[r2SCAN meta-GGA] As3GeNi4Y2 (#115): spectral reflectance R(λ) at 450 nm = 46 %, spectral reflectance R(λ) at 550 nm = 48 %, spectral reflectance R(λ) at 633 nm = 48 %, spectral reflectance R(λ) at 650 nm = 48 %
[r2SCAN meta-GGA] FeGa5Hf (#123): per-atom electron population of the occupied Hf(5d) states = 3.3, occupied Hf 5d band center relative to the Fermi level = -3.24 eV, per-atom electron population of the occupied Fe(3d) states = 7.0, occupied Fe 3d band center relative to the Fermi level = -2.38 eV, per-atom electron population of the occupied Ga(4s) states = 1.0, occupied Ga 4s band center relative to the Fermi level = -7.16 eV
[r2SCAN meta-GGA] DyNiSb2 (P4/nmm): hyperbolic spectral bandwidth Δ(ħω) = 0.00 eV, average interband ε₂ between 800 and 2500 nm = 38
[r2SCAN meta-GGA] YAuOS (P2221): computed band-gap energy = 2.4 eV
[r²SCAN+rVV10] Ra6SSe5 (#12): per-atom electron population of the occupied Se(4p) states = 5.5, VBM-referenced center of mass of the occupied Se 4p partial DOS = -0.66 eV, per-atom electron population of the occupied S(3p) states = 5.5, VBM-referenced center of mass of the occupied S 3p partial DOS = -0.80 eV
[r2SCAN meta-GGA] Al3Nb12Sb (#47): Re ε_r at 633 nm wavelength = 0.10, imaginary part of the dielectric constant at a wavelength of 633 nm = 27
[r²SCAN+rVV10] CsCuS6 (#2): distance between nearest sulfur atoms = 2.04 angstrom, closest Cu–S contact distance = 2.28 angstrom, closest Cs–S contact distance = 3.54 angstrom
[r2SCAN meta-GGA] C2NS2Sc6 (#12) (remark: metallic, and in good metals electrons carry most of the heat): K/G = 1.37, longitudinal sound velocity = 8.16 km s⁻¹, shear sound velocity = 4.96 km s⁻¹, average acoustic velocity = 5.48 km s⁻¹, Debye temperature = 652 K, minimal lattice thermal conductivity (k_min) = 1.6 W/(m K)
[r2SCAN meta-GGA] Nb6Ta5Ti (#71): mean Bader basin volume V_Bader of Ti = 11.8 Å3, mean Bader basin volume V_Bader of Ta = 19.3 Å3, mean Bader basin volume V_Bader of Nb = 17.9 Å3
[r²SCAN+rVV10] Ag2AsBaTe4 (#23): unscreened Drude plasma frequency ħω_p = 2.17 eV, smallest eigenvalue of the unscreened plasma frequency tensor = 1.97 eV, energy of the lowest plasmon mode = 12.85 eV, interband transition threshold = 0.45 eV, total solar absorptance of an opaque surface = 65 %, daylight transmittance of a 10 nm film = 42 %
[HSE06 hybrid DFT] Br6K5Rb (#12): computed minimum direct energy gap = 5.64 eV, bandgap calculated with spin–orbit coupling (SOC) = 5.47 eV, computed lowest direct energy gap with spin–orbit effects = 5.47 eV
[r2SCAN meta-GGA] CHfSbTi (#164): mean atomic volume = 16 Å³ per atom
[r2SCAN meta-GGA] CuTi2Zn (#225): Ti 3d contribution to N(E_F) in states per eV per Ti atom = 1.20, Cu 3d contribution to N(E_F) in states per eV per Cu atom = 0.16, Zn 3d contribution to N(E_F) in states per eV per Zn atom = 0.017
[r²SCAN shifted to the HSE06 gap] ordered Rb1.5K0.5CdH4 (#164): static refractive index n(0) = 1.70, ε_∞ = 2.89, refractive index at 589 nm = 1.74, long-wavelength birefringence = 0.010, optical anisotropy Δn (589 nm) = 0.011, Abbe number V_d = 22
[r²SCAN+rVV10] K2LiLaBr6 (P21/c): computed minimum direct energy gap = 4.57 eV
[r2SCAN meta-GGA] Al3CuPd2 (#164): interband part of Im ε(ω) at a photon energy of 3 eV = 13, interband part of Im ε(ω) at a photon energy of 5 eV = 5.5
[r2SCAN meta-GGA] B2FeRu5Ta2 (#127): highest spin moment in any atom-centred sphere = 3.23 μ_B, splitting between spin-up and spin-down bands averaged over the top 1 eV of filled states = 0.019 eV, average spin splitting in the lowest 1 eV of unoccupied states = 0.018 eV, largest transport spin polarization = 0.0 %, stabilization energy of the best altermagnetic state over the best competing magnetic state = 16 meV per magnetic atom
[r²SCAN+rVV10] Cs3NaS8U3 (#166): mean net atomic charge of Cs from Bader analysis = 0.81 e, mean net atomic charge of Na from Bader analysis = 0.86 e, mean net atomic charge of U from Bader analysis = 2.11 e, mean net atomic charge of S from Bader analysis = -1.20 e
[r²SCAN+rVV10] I2Na (#15): Re ε_r at 633 nm wavelength = -1.7, imaginary part of the dielectric constant at a wavelength of 633 nm = 0.42
[r²SCAN+U] F6Fe2Mn (#136): electron density-of-states effective mass = 0.53 m_0, effective density of states in the conduction band at 300 K = 9.6e+18 cm^-3, gap to the next-higher conduction band in the same spin channel = 0.62 eV, effective mass (holes) = 18 m_0, hole DOS effective mass = 14 m_0, N_V (300 K) = 1.3e+21 cm^-3
[r2SCAN meta-GGA] Ag2Au2Mg3 (#12): density of states at the Fermi energy = 0.27 per eV per atom
[r2SCAN meta-GGA] CaGa3Zn2 (#71): ΔH_f = -0.2 eV/atom
[r2SCAN meta-GGA] WC-type chromium monocarbide (#187): interband part of Im ε(ω) at a photon energy of 3 eV = 24, interband part of Im ε(ω) at a photon energy of 5 eV = 11
[r2SCAN meta-GGA] K2NiF4-type AgCs2F4 (#139): modulus of rigidity = 12.2 GPa, tensile modulus = 32.9 GPa, Poisson ratio = 0.35, ρ = 5.11 g/cm3, modulus of hydrostatic compression = 35.5 GPa, universal elastic anisotropy index = 0.82